Computed values

Calculations on Fe2Co3Ni2 [R3m] with PBEsol yield a magnetic moment per atom of 1.55 μB per atom.
With r2SCAN, we obtain for the hexagonal CsVCl3 (11-20) surface [No. 194] (7.2 Å slab) (remark: not the ground state) a magnetic moment per atom of 0.60 μB per atom.
With r2SCAN, we obtain for a (001) film of Ru2Co3 (about 13 Å thick ({110} on the underlying cubic axes), with Cu for the outermost Ru) a magnetic moment per atom of 1.14 μB per atom.
With optPBE-vdW, we obtain for the Co8Si (110) surface [No. 139] (20.8 Å slab) a magnetic moment per atom of 1.27 μB per atom.
Calculations on the LaCrAs2 (11-20) surface [No. 166] (8.0 Å slab) with GAM yield a magnetic moment per atom of 0.77 μB per atom.
With HSE06, we obtain for the Cs2NaFeH6 (11-20) surface [No. 164] (12.3 Å slab) a magnetic moment per atom of 0.10 μB per atom.
With PBEsol, we obtain for the (001) surface of NbCo3 [Pmmn] (9.0 Å film) (remark: doubtful) a magnetic moment per atom of 0.47 μB per atom.
Calculations on the FeRh5Ga4 (110) surface [No. 123] (6.3 Å slab) with HSEsol yield a magnetic moment per atom of 0.45 μB per atom.
With PBEsol, we obtain for DyNbO4 [C2/c] a magnetic moment per atom of 0.83 μB per atom.
Calculations on NiPbF6 [No. 148] with HISS yield a magnetic moment per atom of 0.25 μB per atom.
Calculations on the (100) surface of Mg3MnO4 [I4/mmm] (4.3 Å film) with BEEF-vdW (remark: not the ground state) yield a magnetic moment per atom of 0.62 μB per atom.
Calculations on Ti3In2 [No. 166] with PBEsol yield a magnetic moment per atom of 0.25 μB per atom.
Calculations on a (100) film of Nb4SiBi2 (approximately 10 Å thick, indexed in the ordered unit cell, with V on the outermost Nb sites) with HSE03 yield a magnetic moment per atom of 0.27 μB per atom.
With HSE06, we obtain for the FeCo5 (10-10) surface [No. 164] (10.2 Å slab) (remark: doubtful: the cells may differ in a second way, such as a distortion that only some of them made, so their differences needn't come from the stated change) a magnetic moment per atom of 2.10 μB per atom.
Calculations on a (110) film of TiMnRhGe (thickness ≈ 13 Å, Si substituted for the outermost Ge) with PBEsol yield a magnetic moment per atom of 0.20 μB per atom.
Calculations on VIr2Te3Se3 [Cm] with HSE06 yield a magnetic moment per atom of 0.20 μB per atom.
Calculations on Co2Ni2Cu [No. 164] with optPBE-vdW yield a magnetic moment per atom of 0.83 μB per atom.
Calculations on the (110) surface of TiMnRhCo [F-43m] (8.4 Å film) with r2SCAN (remark: doubtful) yield a magnetic moment per atom of 1.12 μB per atom.
With PBEsol, we obtain for a (11-20) film of Pt2NiAg (about 8 Å thick, with Cu for the outermost Ag) a magnetic moment per atom of 0.35 μB per atom.
With PBEsol, we obtain for the (11-20) surface of Cr4GeC2As [P-6m2] (5.9 Å film) a magnetic moment per atom of 0.58 μB per atom.
With r2SCAN, we obtain for Pd2Ni3 [No. 166] a magnetic moment per atom of 0.57 μB per atom.
Calculations on the Mn2GaGe (110) surface [No. 107] (5.7 Å slab) with PBEsol (remark: doubtful) yield a magnetic moment per atom of 0.04 μB per atom.
Calculations on the TiIrCoSi (110) surface [No. 216] (6.3 Å slab) with HSE06 (remark: not the ground state) yield a magnetic moment per atom of 0.24 μB per atom.
With PBEsol, we obtain for a (010) film of TiPt2 (about 8 Å thick, with Ag for the outermost Pt) a magnetic moment per atom of 0.18 μB per atom.
With PBEsol, we obtain for Mg4Sc5Ni [No. 123] a magnetic moment per atom of 0.00 μB per atom.
Calculations on the half-Heusler HoAuPb (110) surface (4.8 Å slab) with PBEsol yield a magnetic moment per atom of 1.21 μB per atom.
Calculations on the (110) surface of triclinic CuWO4 [P-1] (6.9 Å film) with r2SCAN (remark: not the ground state) yield a magnetic moment per atom of 0.17 μB per atom.
Calculations on Co3Cu4 [No. 44] with BLYP yield a magnetic moment per atom of 0.67 μB per atom.
Calculations on a (111) film of Cr2Pt6B (approximately 14 Å thick, indexed in the ordered unit cell, with V on the outermost Cr sites) with HSE12 yield a magnetic moment per atom of 0.68 μB per atom.
With PBEsol, we obtain for the La2CrAl3 (10-10) surface [No. 194] (14.8 Å slab) a magnetic moment per atom of 0.45 μB per atom.
With AM05, we obtain for Rh5Co [No. 164] a magnetic moment per atom of 0.32 μB per atom.
With PBEsol, we obtain for a (100) film of VGeSb (about 7 Å thick (on the ordered crystal's own axes)) a magnetic moment per atom of 0.31 μB per atom.